Computed values

## LaIrSb2 (space group P4/nmm, no. 129)
PET-MAD-S 1.6 (machine-learned potential) results
min. optical phonon freq. at Γ (imag. as negative): 56.52 cm⁻¹

## CuNbVO6 (space group P1, no. 1)
PBEsol results
net spin moment: 0.1 μ_B/atom

## KLiZrF6 (space group P312, no. 149)
SCAN+rVV10 results
average volume per atom: 15 Å³/atom

## Ag3C3N3Te2S (space group Cm, no. 8)
HSE06 results
calculated E_g: 3.0 eV

## MgZn3Se2STe (space group Pm, no. 6)
PBEsol results
electron effective mass m*: 0.14 m0

## CaIrMnSi2 (space group I-4m2, no. 119)
PET-OMat-S (machine-learned potential) results
stiffness matrix element C44: 74.94 GPa
Hill-averaged Poisson ratio: 0.252
polycrystalline longitudinal sound velocity: 5.453 km/s
shear sound speed (polycrystalline): 3.139 km/s
Debye characteristic temperature from elastic data: 406.7 K

## Sc3CPb (space group Pm-3m, no. 221)
PET-OMAD-S (machine-learned potential) results
VRH shear modulus G: 78.74 GPa
Hill Young's modulus E_H: 186.1 GPa
stiffness matrix element C11: 219.7 GPa
stiffness matrix element C12: 36.16 GPa
stiffness matrix element C44: 71.07 GPa
Hill-averaged Poisson ratio: 0.181

## Ga2In2TeS3Se2 (space group P1, no. 1)
PBEsol results
remark: without LO-TO splitting
highest Γ-point phonon frequency: 371 cm⁻¹

## ZrSiC2 (space group P63mc), -1.5% biaxial strain in the (0001) plane
vdW-DF2 results
calculated minimum direct band gap: 0.959 eV

## rutile-type WO2
HSE06 results
calculated E_g: 0.0 eV

## ScCoC2 (space group Amm2)
r2SCAN results
density ρ: 5.096 g/cc
mean NN distance: 1.776 Å
a-axis lattice constant: 3.249 Å
unit cell dimension b: 4.423 Å
cell length c: 5.801 Å
mean bond length between the Co site and its 4 nearest neighbours: 1.908 Å

## HfMoGe (space group Pnma, no. 62), +1% uniaxial deformation along [010]
HSE06 results
calculated E_g: 0.0 eV

## Fe2NiSn (space group F-43m, no. 216)
PBEsol+DMFT results
maximum long-time d-shell magnetic moment in the paramagnetic phase: 2.522 Bohr magnetons
largest instantaneous d-shell magnetic moment: 2.723 Bohr magnetons

## ScCa2BiO6 (space group R3, no. 146)
DD-RSH-CAM results
calculated E_g: 5.1 eV

## K5Li3O4 (space group P-43m, no. 215)
LDA results
remark: doubtful: the cell and its end members may not have kept one structure
E_mix (ref. Li2O and K2O, both Fm-3m): 300.5 meV/atom

## CsRbTlInO4 (space group P2/m, no. 10)
r2SCAN results
average nearest-neighbor distance around Rb (CN = 6): 2.889 Å
average nearest-neighbor distance around Cs (CN = 6): 2.968 Å